At the PET-OMat-S (machine-learned potential) level, Y2ZrC2N in C2/m shows a bulk modulus K of 157 GPa.
According to SevenNet-0 (machine-learned potential), SrSbBiO6 in No. 149 has a bulk modulus K of 78 GPa.
At the DFT-PBEsol level, Y2CoAl3 in No. 8 shows a bulk modulus K of 86 GPa.
At the DFT-PBEsol level, Ca2AuP in No. 160 shows a bulk modulus K of 42 GPa.
At the SevenNet-0 (machine-learned potential) level, Lu2Zr2Ag in No. 139 (remark: doubtful: it relaxed to a cell whose proportions differ from the given one's by over 8%) shows a bulk modulus K of 59 GPa.
At the PET-OMAD-S (machine-learned potential) level, SrAuZnGa2 in No. 119 shows a bulk modulus K of 64 GPa.
At the DFT-HSE06 level, InYScAl in No. 216 shows a bulk modulus K of 69 GPa.
At the DFT-PBEsol level, BaAu3Ga2 in No. 191 shows a bulk modulus K of 84 GPa.